Calculated properties

| compound | space group | method | remark | result |
|---|---|---|---|---|
| MgZrMn4 | F-43m | MS0 | - | formation enthalpy 0.17 eV/atom |
| CdAgPt2In2 | P-4m2 | optB88-vdW | - | density of electronic states g(E) within roughly 0.2 eV on either side of the Fermi level 0.455 states/eV per atom |
| SrHfO₃ (strontium hafnium oxide) | C2/m, monoclinic | PBEsol | - | V/N 14.9 Å^3/atom |
| B₂NP | R3m, rhombohedral | SevenNet-l3i5 (machine-learned potential) | doubtful: it relaxed to a cell whose proportions differ from the given one's by over 8% | formation enthalpy -0.32 eV/atom |